Computed values

Q: What does PBEsol give for Ni$_{2}$MoP$_{2}$ in P$\bar{3}$m1, No. 164 (remark: doubtful: the average over energy may be far from the value at the Fermi level itself, and can even change the other way)?
A: The DOS within ~0.2 eV of E$_{F}$ is 0.344 states/eV per atom.

Q: What does optB88-vdW give for In$_{2}$AsN in P4/mmm, No. 123?
A: The volume per atom is 19.3 Å3/atom.

Task: estimate the r2SCAN+D3(BJ) result for ZnCd$_{2}$CaSe$_{4}$ in R3m, No. 160.
Answer: electron effective mass 0.14 m0

Q: What does SCAN give for CaPS$_{3}$ in R$\bar{3}$, No. 148?
A: The electron effective mass is 0.93 m0.

Q: What does PBEsol give for delafossite InCuO$_{2}$ in R$\bar{3}$m, No. 166 (-0.75% uniaxial deformation along [11$\bar{2}$0])?
A: The lowest q = 0 optical phonon frequency ν$_{opt}$ (minus sign if imaginary) is 125.2 cm-1.

Task: estimate the PBEsol result for Al$_{4}$PdNiRu$_{4}$ in Amm2, No. 38 (-0.5% uniaxial deformation along [001]) (remark: without LO-TO splitting).
Answer: highest phonon wavenumber at q = 0 (without LO–TO splitting) 371 cm-1

Q: What does r2SCAN give for TaCu3 in Fm-3m?
A: The volume per atom is 13.0 Å3/atom.

Task: estimate the r2SCAN result for Ga$_{2}$In$_{3}$Sb$_{5}$ in Cm, No. 8.
Answer: formation energy per atom -0.23 eV per atom

Task: estimate the HSE06 result for Ba3Pd3Zn3AlSi2 in Cm.
Answer: calculated energy band gap 0.00 eV

Task: estimate the HISS result for SnNiO$_{3}$ in R$\bar{3}$, No. 148.
Answer: calculated energy band gap 4.63 eV

Q: What does PET-OMAD-S (machine-learned potential) give for GeSi3C3Sn in R3m?
A: The bulk modulus B is 138 GPa.

Q: What does r2SCAN-L give for Sn$_{2}$TiSrBa$_{2}$O$_{9}$ in P$\bar{3}$m1, No. 164?
A: The electron effective mass is 0.55 m0.